Computed values

- w-aluminum nitride, (Va_N–Si_Al) defect complex, charge -3, spin 1/2, about Cs symmetry, nucleus: Al with 3 N at 1.91 to 1.93 Å and 1 Si at 2.35 Å, 2.35 Å from the atom with the most spin: HSE (remark: the isotropic part lacks core polarization) ²⁷Al isotropic hyperfine coupling constant -29.0 MHz, axial part b of the aluminum-27 hyperfine interaction (A∥ = A_iso + 2b) 1.49 MHz